Calculated properties

Formula, Space group, Case, Theory, Remark, Result
cubic Mo, Im-3m, "C-Cl pair (interstitial C and Cl on Mo's site), pair at 2.76 Å in a cell of 108 lattice sites, no bridging host atoms, 5 Mo in the first shell of C", r²SCAN, -, relaxation volume difference ΔΩ_rel (pair minus sum of isolated defects) 1.1 Å^3; max. displacement of a matrix atom 0.36 Å; net Bader charge of carbon -1.36 e; minimum C-Mo distance 1.94 Å; net Bader charge of chlorine -0.77 e; minimum Cl-Mo distance 2.43 Å
"thermal ALD of RuAl on Al/Ru-terminated RuAl(110) from Ru(tmm)(CO)3, then Al(C2H5)3", -, "doses: 10 Pa for 2 s then 100 Pa for 10 s, with 5 s purges, tmm: trimethylenemethane", a mean-field microkinetic model on optB88-vdW//rev-vdW-DF2 (worse than guessing on published processes), "this model missed its lab check; the model has no sink for the precursor's carbon, so any that stays limits growth; no growth of RuAl, with solid C favoured; that may be false, as this functional puts deposition too far uphill; the co-reactant alone keeps depositing its own metal", net Al deposition per ALD cycle at 300 °C 0.0088 atoms/nm²; net Ru deposition per ALD cycle at 300 °C 0.00 atoms/nm²
3C-SiC, F-43m, "complex of Si-site P and a vacant Si site, 3C polytype, charge 0, spin 3/2, about Cs symmetry, nucleus: C with 3 Si at 1.83 to 1.84 Å, 3.38 Å from the atom with the most spin, mean of 2 alike", HSE, -, isotropic HFCC for ¹³C 44.2 MHz; ¹³C anisotropic hyperfine parameter b (A∥ = a + 2b) 19.0 MHz; integrated spin magnetization in the atom's Voronoi volume 0.662 electrons; integrated s spin density inside the atomic PAW sphere 0.030 electrons; p-orbital spin population in the atom's PAW sphere 0.328 electrons
amorphous In-Ga-Zn oxide (In:Ga:Zn = 2:3:1), -, "Ga atom (with a share of the trapped electrons; neighbours O at 1.84, 1.96 and 2.15 Å; nearest metal In at 2.84 Å; 1.49 Å from the defect) at an O vacancy (charge 0; the missing O was bonded to 1 In and 2 Ga; nearest metals Ga at 1.5 Å, In at 1.9 Å, Ga at 2.4 Å, Ga at 3.3 Å and Ga at 3.7 Å)", HSE06 on r2SCAN geometries, such values missed their lab check; a learned potential made the glass, ⁷¹Ga QCC (C_Q) -36.3 MHz; quadrupolar asymmetry parameter ηQ 0.84
hexagonal BN, -, "complex of B-site Be and B-site Be, at the measured lattice, charge 0, spin 1, about C1 symmetry, nucleus: B with 3 N at 1.44 to 1.46 Å, 3.97 Å from the atom with the most spin", r2SCAN on HSE06 geometries, -, ¹¹B nuclear quadrupole coupling eQV_zz/h 3.77 MHz; integrated spin magnetization in the atom's Voronoi volume -0.009 electrons
reaction Al(dmap)Cl* → Al(dmap)* + Cl* on Al/Cu-terminated θ-CuAl2(101), -, dmap: 1-dimethylamino-2-propoxide, harmonic transition-state theory on r2SCAN+rVV10//rev-vdW-DF2, the same calculation in rev-vdW-DF2 missed its lab check on barriers, "log10 of the forward rate coefficient in s⁻¹ at 200 °C 5.6; log10 of the forward rate coefficient in s⁻¹ at 300 °C 6.8; log10 of the forward rate coefficient in s⁻¹ at 400 °C 7.7; 300 °C reverse rate constant per site at unit coverages, log10(k/s⁻¹) 8.2"
N vacancy with added 2 H near the interface of pseudomorphic Al0.25Ga0.75N on GaN(0001), -, "d = 1.6 Å into GaN, interface 1: Ga-polar GaN(0001)/Al0.25Ga0.75N", TASK, one site in one model; a metastable level in HSE06; the same calculation in HSE06 missed its lab check, thermodynamic charge transition level ε(+1/0) referenced to the GaN valence band maximum 3.09 eV; thermodynamic charge transition level ε(0/-1) referenced to the GaN valence band maximum 2.74 eV
reduced-density amorphous InGaZnO4 (ρ = 5.24 g cm⁻³), -, "O atom (bonded to 3 In and 1 Zn; to 2 In and 2 Zn without the defect; 2.54 Å from the defect) at an O vacancy with one H 4.2 Å away (charge -1; as H on metal; the missing O was bonded to 2 In and 1 Zn; the metals nearest to the vacant site are In at 1.6 Å, In at 1.8 Å, Zn at 2.2 Å, Zn at 2.6 Å and In at 3.4 Å)", LAK on r2SCAN geometries, "such values missed their lab check; a learned potential made the glass; metals trap two of the electrons, and in HSE06 such forms are almost never as stable as charge +1", nuclear quadrupole coupling constant C_Q of ¹⁷O 1.77 MHz
In2O3 (amorphous), -, "O atom (bonded to 3 In; 2.85 Å from the defect) at interstitial H (charge -1; as a hydroxyl; nearest metals In at 2.7 Å, In at 2.8 Å, In at 2.9 Å, In at 3.2 Å and In at 3.7 Å)", r²SCAN, "not checked against measurements; a learned potential made the glass; metals trap two of the electrons, and in HSE06 such forms are almost never as stable as charge +1; without the cell's charged background, about 0.2 eV higher per unit of positive charge; with the core hole its sign may differ", initial-state chemical shift of the O 1s binding energy from its mean in the defect-free film -0.57 eV; initial-state ΔBE(O 1s) vs. the same atom without the defect 0.13 eV
"hydroxylated monoclinic HfO2(-111), with 2.3 terminal OH and 2.3 bridging OH per nm²", -, "band of the antisymmetric deformation of CH3 bonded to Al (2 modes per cell) at the reacting site after the step O-H* + AlMe3 → O-AlMe2* + CH4, 1.3 nm² cell", rev-vdW-DF2, such values missed their lab check in r2SCAN+rVV10; the product may have lower forms, harmonic freq. (intensity-weighted avg.) 1402 cm⁻¹
the reaction Ru(C6H6)(chd)* → Ru(cyclo[CH2CHCHCHCHCH])(C6H6)* + H* on Ru(10-15) precovered with 5.9 O per nm², -, "1.69 nm² cell, chd: 1,3-cyclohexadiene", RPBE//rev-vdW-DF2, "the barrier may be far too high, as the path may not begin at the reactant's lowest pose; the layer rearranges into a higher form than its reference, and a lower one may exist; the search may have missed a lower arrangement of the layer; the barrier may be too low, as DFT didn't follow the whole path; the clean surface's value is doubtful", "change in apparent activation energy relative to the clean surface, both measured from the gas phase 0.80 eV"
WC, P-6m2, "O migration by the interstitial mechanism, in the fastest direction, nearly isotropic", PBEsol + harmonic transition-state theory on rescaled r2SCAN geometries and vibrations, "not checked against measurements; a lower path may have been missed; most of the impurity would be trapped at vacancies, so a measured diffusivity would be lower", log₁₀[D(100 °C)/(m² s⁻¹)] -42.9; log₁₀[D(400 °C)/(m² s⁻¹)] -26.2; log₁₀[D(800 °C)/(m² s⁻¹)] -18.4; Arrhenius activation energy Ea of diffusion at 400 °C 2.78 eV; log₁₀ of the diffusivity prefactor in m²/s at 400 °C -5.3
amorphous In-Ga-Zn oxide (In:Ga:Zn = 1:3:6), -, "random O atom, defect-free", r2SCAN with half a core hole, such values missed their lab check; a learned potential made the glass, "center of gravity of the O K-edge absorption between 528 and 548 eV, averaged over the 8 sites with 2 Ga and 1 Zn nearest neighbors (1 eV broadening, calibrated against the experimental ZnO peak) 539.10 eV; center of gravity of the O K-edge absorption between 528 and 548 eV, averaged over the 3 sites with 2 Ga and 2 Zn nearest neighbors (1 eV broadening, calibrated against the experimental ZnO peak) 538.96 eV; center of gravity of the O K-edge absorption between 528 and 548 eV, averaged over the 9 sites with 1 Ga and 2 Zn nearest neighbors (1 eV broadening, calibrated against the experimental ZnO peak) 539.04 eV; center of gravity of the O K-edge absorption between 528 and 548 eV, averaged over the 9 sites with 1 Ga and 3 Zn nearest neighbors (1 eV broadening, calibrated against the experimental ZnO peak) 539.06 eV; center of gravity of the O K-edge absorption between 528 and 548 eV, averaged over the 3 sites with 1 In and 2 Ga nearest neighbors (1 eV broadening, calibrated against the experimental ZnO peak) 539.00 eV; O K-edge XAS centroid (528–548 eV, 1 eV broadening, calibrated to the measured ZnO peak, averaged over the 6 O sites bonded to 1 In, 1 Ga and 1 Zn) 538.73 eV"
adsorbate-free Cu(110), -, "O atom (in ClMoO2; bonded to Mo, and to Cu of the surface) of the adsorbed product of the step MoO2Cl2 → MoO2Cl* + Cl*, 0.93 nm⁻² coverage", PBEsol ΔSCF on r2SCAN+rVV10 geometries, "its lab check passed, but had no case like this; not fully relaxed in its magnetic state; the product may have lower forms", "binding energy of the O 1s photoemission line (zero at the Fermi level, calibrated using one measured line) 530.42 eV"
diamond cubic Si, Fd-3m, "complex of a substitutional Pt atom and an O interstitial defect, spin magnetic moments of 1 and 0 μB in charge states +1 and 0, respectively", r²SCAN, "one charge would lose its carrier to a band; such barriers missed their lab check, and real ones can be far lower", "Marcus activation energy for electron capture by the defect in charge state +1 1.45 eV; classical hole-capture energy barrier from the crossing of the configuration-coordinate curves, initial charge 0 0.03 eV; Marcus barrier for valence-band hole capture by the 0 charge state 0.03 eV"
"α-quartz SiO2(0001) with 9.7 geminal silanols per nm², after adding 5.6 HF per nm²", -, "one impact of a neutral 50 eV Ar atom, incident along the normal, aimed at a point 0.1 Å from the highest Si atom, on a line that passes 0.63 Å from O 3.1 Å above the top and 0.63 Å from H 2.6 Å above the top, slab at 0 K, at the moment of the greatest force on the projectile", r2SCAN molecular dynamics, "the total energy wasn't well conserved; one trajectory, not a mean", Ek(projectile) 29.45 eV